Computed values

- zirconium ditelluride in P63mc: r2SCAN+rVV10 mean atomic volume 31.6 Å3/atom
- CsPt2Ge2 in Imma: r2SCAN mean atomic volume 26.2 Å3/atom
- Pd2Cu8AgAu13 in Cmmm: r2SCAN mean atomic volume 15.3 Å3/atom
- L12 Co3Pt: r2SCAN mean atomic volume 12.2 Å3/atom